1. TaW₃Mo₄ (Pmmm, #47), neutral V_Ta, 32-atom cell: hybrid DFT (HSE06) density of states within about 0.4 eV of the Fermi energy 0.444 states/eV per atom